Calculated properties

Task: estimate the r²SCAN+U+rVV10 result for CsCrVCl6 in #149.
Answer: valence-band effective DOS at 300 K 1.7e+21 cm⁻³, E(VB) − E(VB−1) in the spin channel of the valence-band maximum 0.00 eV and energy separation between the spin-up and spin-down valence-band maxima 2.32 eV

Task: estimate the r2SCAN result for La7VO7Se5 in #63.
Answer: valence-band effective DOS at 300 K 3.5e+20 cm⁻³, E(VB) − E(VB−1) in the spin channel of the valence-band maximum 0.00 eV and energy separation between the spin-up and spin-down valence-band maxima 0.41 eV

Q: What does r²SCAN+U give for NiPdF6 in #148?
A: The valence-band effective DOS at 300 K is 6.2e+20 cm⁻³, the E(VB) − E(VB−1) in the spin channel of the valence-band maximum is 0.00 eV and the energy separation between the spin-up and spin-down valence-band maxima is 0.02 eV.

Q: What does r²SCAN+U give for Hg2MnF8 in #12?
A: The valence-band effective DOS at 300 K is 8e+20 cm⁻³, the E(VB) − E(VB−1) in the spin channel of the valence-band maximum is 0.15 eV and the energy separation between the spin-up and spin-down valence-band maxima is 0.02 eV.